Computed values

With r²SCAN+rVV10, we obtain for monoclinic CoSb2 a formation energy per atom of -0.11 eV per atom. As measured, it has a formation enthalpy of -54 kJ/mol (298 K).
Calculations on Co3Ni3C (P-31m) with r2SCAN yield a volume per atom of 10.1 Å^3/atom.
With HSE06, we obtain for cubic PbZrO3 a calculated smallest direct band-gap energy Eg,dir of 3.48 eV and a calculated band-gap energy (incl. SOC) of 3.10 eV.
With r2SCAN, we obtain for ScGa2N3 (Cmc21) a theoretical density of 5.11 g/cm3 and an energy above the convex hull of competing phases of 135 meV atom⁻¹.
With r2SCAN, we obtain for AuRuO2 (C2/m) a theoretical density of 11.08 g/cm3, an energy above the convex hull of competing phases of 48 meV atom⁻¹, a cohesion energy of 4.70 eV per atom and a D(EF) of 0.36 per eV per atom.
Calculations on a (100)-oriented surface of α-P3N5 (C2/c) with r2SCAN yield a specific surface energy of 0.92 J m-2.
With r²SCAN+rVV10, we obtain for WAs2 (C2/m) a theoretical density of 10.96 g/cm3, a cohesion energy of 4.93 eV per atom and a D(EF) of 0.338 per eV per atom.
With HSE06, we obtain for Cu7O3(AsO4)F5 (Fdd2) a calculated bandgap energy of 3.03 eV.